Compound & Case & Functional & Mean Bader charge of Be [e] & Mean Bader charge of Zn [e] & Mean Bader charge of O [e] \\
\hline
zinc blende BeO doped with 50% Zn on the cation sites & fully relaxed Be24Zn24O48 supercell, one special quasi-random structure & r2SCAN+rVV10 & 1.76 & 1.27 & -1.52 \\